Q: What does HSE06 give for a titanium-for-boron substitution in c-boron nitride (charge -1, spin 1, about Td symmetry, nucleus: Ti with 4 N at 1.89 Å, part of the defect and with the most spin) (remark: transition-metal guests' couplings missed their lab check; much of the isotropic part may be the PAW potential's error; the orbital term is left out, and may be large)?
A: The smallest-magnitude principal value of the ⁴⁷Ti hyperfine tensor is 31.4 MHz, the ⁴⁷Ti hyperfine matrix eigenvalue with the second-largest absolute value is 31.4 MHz, the principal titanium-47 hyperfine parameter of greatest magnitude is 31.4 MHz and the core-polarization (CP) term of the ⁴⁷Ti contact hyperfine interaction is 47.1 MHz.

Task: estimate the HSE06 result for the complex formed by a fluorine-for-oxygen substitution and an aluminum-for-titanium substitution in rutile (titanium dioxide) (charge -1, spin 1/2, about C1 symmetry, nucleus: Ti with 6 O at 1.98 to 2.04 Å, with the most spin) (remark: hardly checked against measurements for such a metal; much of the isotropic part may be the PAW potential's error; the orbital term is left out, and may be large).
Answer: smallest-magnitude principal value of the ⁴⁷Ti hyperfine tensor 11.2 MHz, ⁴⁷Ti hyperfine matrix eigenvalue with the second-largest absolute value 21.8 MHz, principal titanium-47 hyperfine parameter of greatest magnitude 57.4 MHz and core-polarization (CP) term of the ⁴⁷Ti contact hyperfine interaction 48.9 MHz

Q: What does HSE06 give for a manganese-for-titanium substitution in antiferrodistortive STO (charge -1, spin 2, about C1 symmetry, nucleus: Ti with 6 O at 1.83 to 2.04 Å, 3.91 Å from the atom with the most spin) (remark: hardly checked against measurements for such a metal; some of the distortion may be the host's own)?
A: The smallest-magnitude principal value of the ⁴⁷Ti hyperfine tensor is -0.66 MHz, the ⁴⁷Ti hyperfine matrix eigenvalue with the second-largest absolute value is -0.68 MHz, the principal titanium-47 hyperfine parameter of greatest magnitude is -1.35 MHz and the core-polarization (CP) term of the ⁴⁷Ti contact hyperfine interaction is 0.34 MHz.

Q: What does HSE06 give for the complex formed by a titanium-for-hafnium substitution and a phosphorus-for-silicon substitution in hafnium silicate (I4₁/amd, No. 141) (charge -2, spin 1/2, about C1 symmetry, nucleus: Ti with 7 O at 2.05 to 2.55 Å, part of the defect and with the most spin) (remark: transition-metal guests' couplings missed their lab check; much of the isotropic part may be the PAW potential's error; the orbital term is left out, and may be large)?
A: The smallest-magnitude principal value of the ⁴⁷Ti hyperfine tensor is 23.9 MHz, the ⁴⁷Ti hyperfine matrix eigenvalue with the second-largest absolute value is 36.2 MHz, the principal titanium-47 hyperfine parameter of greatest magnitude is 85.2 MHz and the core-polarization (CP) term of the ⁴⁷Ti contact hyperfine interaction is 64.1 MHz.